Compound; Symmetry; System; Method; Remark; Substitution energy [eV]
orthorhombic V4C2Si; Cmcm, orthorhombic; Ge incorporated on the Si sublattice, 1 in 6; MACE-MPA-0 (machine-learned potential); -; 0.5
ordered inverse spinel magnesium orthotitanate; -; Au incorporated on the Mg sublattice (4-fold site), 1 in 8; vdW-DF-cx; doubtful: it includes the strain energy of another functional's geometry; 7.4
roquesite (copper indium sulfide); -; Ir incorporated on the Cu sublattice, 1 in 8; SevenNet-l3i5 (machine-learned potential); -; 2.3
tetragonal TiAl2; I4_1/amd, tetragonal; Mn incorporated on the Al sublattice (next to 8 Al and 4 Ti), 1 in 16; DFT-r2SCAN; doubtful; 0.4
Ba2ScSbO6; Fm-3m; Bi substituting for Sb, 1 in 4; DFT-r2SCAN; doubtful; 2.9
tetragonal Mg6GaSn; P4/mmm, tetragonal; Ge incorporated on the Sn sublattice, 1 in 8; DFT-PBEsol; -; 0.3
tetragonal ordered BaIn0.5Ga1.5Ge2; P-4m2, tetragonal; Cd incorporated on the In sublattice, 1 in 4; DFT-r2SCAN; doubtful; -0.2
SnGe2Si4; P1; As substituting for Sn (next to 1 Ge, 1 Si and 2 Sn), 1 in 4; DFT (LDA); doubtful: it includes the strain energy of another functional's geometry; -0.1
monoclinic Ni3Ge2; P2/c, monoclinic; As incorporated on the Ge sublattice (6-fold site), 1 in 12; MACE-MPA-0 (machine-learned potential); -; 0.2
hexagonal Pd6InSb; P-6m2, hexagonal; Ga incorporated on the In sublattice, 1 in 6; DFT-HSE06; -; 0.1
orthorhombic Cr3CN; Cmcm, orthorhombic; P incorporated on the N sublattice, 1 in 6; DFT-r2SCAN; -; 2.9
tetragonal Sc2AuAg3; P4mm, tetragonal; Pb incorporated on the Ag sublattice (next to 5 Ag and 5 Sc), 1 in 12; AM05; doubtful: it includes the strain energy of another functional's geometry; 0.4
orthorhombic yttrium indium oxide; -; Ga incorporated on the In sublattice, 1 in 8; DFT (LDA); doubtful: it includes the strain energy of another functional's geometry; -0.9
Sr2SnO4; Cmce; Ti substituting for Sr, 1 in 8; DFT-HSE06; doubtful: two programs disagree under PBEsol; 1.0
monoclinic In4GaAlSb6; C2, monoclinic; Tl incorporated on the In sublattice (site 1 of 4), 1 in 12; DFT-r2SCAN; doubtful: the cells may differ in a second way, such as a distortion that only some of them made, so their differences needn't come from the stated change; 0.3
trigonal ordered Ta1.75Nb0.25C; P3m1, trigonal; Cl incorporated on the C sublattice (site 4 of 4), 1 in 16; DFT-r2SCAN; -; 4.7